tetragonal indium aluminum antimonide (In2AlSb3) (I-4m2) by r2SCAN (remark: without LO-TO splitting) => maximum zone-center phonon frequency (no LO-TO splitting) 310 cm^-1
tetragonal NbSiAs (P4/nmm) by PBE (remark: without LO-TO splitting) => maximum zone-center phonon frequency (no LO-TO splitting) 402 cm^-1
trigonal mercury magnesium sulfide (HgMgS2) (P3m1), +2% uniaxial strain along [0001], other dimensions held by PBE (remark: without LO-TO splitting) => maximum zone-center phonon frequency (no LO-TO splitting) 301 cm^-1
tetragonal cadmium zinc telluride (CdZn2Te3) (I-4m2), +4.5% shear strain between [001] and [110] by Stillinger-Weber (force field) (remark: without LO-TO splitting) => maximum zone-center phonon frequency (no LO-TO splitting) 270 cm^-1
GaTaC2 (R3m), on the lattice of GaVC2 by PBE (remark: without LO-TO splitting) => maximum zone-center phonon frequency (no LO-TO splitting) 837 cm^-1
orthorhombic WMo intermetallic (Cmmm), +0.5% uniaxial strain along [001] by EAM (force field) (remark: without LO-TO splitting) => maximum zone-center phonon frequency (no LO-TO splitting) 264 cm^-1
monoclinic hafnium tungsten oxide (HfWO5) (Pm) by PET-MAD-S 1.6 (machine-learned potential) (remark: without LO-TO splitting) => maximum zone-center phonon frequency (no LO-TO splitting) 916 cm^-1
alpha-BeCl2 (Ibam), +2% biaxial strain in the (100) plane by MACE-MPA-0+D3(BJ) (machine-learned potential) (remark: without LO-TO splitting) => maximum zone-center phonon frequency (no LO-TO splitting) 663 cm^-1
InGaAl2N4 (P3m1) by PET-MAD-S 1.6 (machine-learned potential) (remark: without LO-TO splitting) => maximum zone-center phonon frequency (no LO-TO splitting) 791 cm^-1
trigonal Cd2SbBr (P3m1) by PET-OMat-S (machine-learned potential) (remark: without LO-TO splitting) => maximum zone-center phonon frequency (no LO-TO splitting) 165 cm^-1
hexagonal tungsten molybdenum nitride (WMoN2) (P-6m2), -1% biaxial strain in the (0001) plane by PBE (remark: without LO-TO splitting) => maximum zone-center phonon frequency (no LO-TO splitting) 494 cm^-1
B2 PdAl, at 5 GPa by MEAM (force field) (remark: without LO-TO splitting) => maximum zone-center phonon frequency (no LO-TO splitting) 273 cm^-1
orthorhombic sodium platinum oxide (Na2PtO2) (Immm), +1.5% uniaxial strain along [001], other dimensions held by r2SCAN (remark: without LO-TO splitting) => maximum zone-center phonon frequency (no LO-TO splitting) 550 cm^-1
monoclinic Mn2STe (P21/m) by SevenNet-0 (machine-learned potential) (remark: without LO-TO splitting) => maximum zone-center phonon frequency (no LO-TO splitting) 246 cm^-1
tetragonal cadmium indium selenide (CdIn2Se4) (P-42m), -2.4% uniaxial strain along [100] by PBEsol (remark: without LO-TO splitting) => maximum zone-center phonon frequency (no LO-TO splitting) 212 cm^-1
orthorhombic Sr2RuO2S2 (Imm2) by SevenNet-l3i5 (machine-learned potential) (remark: without LO-TO splitting) => maximum zone-center phonon frequency (no LO-TO splitting) 686 cm^-1